Computed values

MoS3 in Pnma, biaxial ε∥ = +2.4%, (001) plane by r²SCAN+rVV10 → electron band mass 1.33 m0
C3H6N10O3 in P1, P = 2 GPa by PBEsol+D3(BJ) (remark: doubtful) → electron band mass 5.12 m0
C6H8N10O10 in P-1 by rVV10 → electron band mass 4.06 m0
WO3 in P-421m, +1.5% biaxial strain in the (110) plane, other dimensions held by r2SCAN (remark: doubtful) → electron band mass 0.39 m0 [experiment: unstrained WO3 (P21/c): electron mass 0.9 m_e (298 K, approximate value)]
C6H8I2N2Ni in P2/c by HSE06 → electron band mass 1.88 m0
W2N3Cl3 in Pm by r²SCAN+rVV10 (remark: doubtful) → electron band mass 1.47 m0
Ga2F3 in C2/m, P = 4 GPa by MS-PBEl → electron band mass 0.61 m0
ordered Mg0.25Hg0.25Zn0.25Cd0.25S in Cm by BEEF-vdW → electron band mass 0.14 m0